Simulation summary

ScAu₂Si₂ (space group #139) by DFT (r2SCAN) => mass density 9.36 g/cm³, formation energy ΔEcp relative to the most competing phases 126 meV per atom, cohesive energy Ec 4.44 eV per atom, DOS at the Fermi level 0.25 per eV per atom
RbAgS₂ (space group #127) by r²SCAN+rVV10 => mass density 4.11 g/cm³, cohesive energy Ec 3.09 eV per atom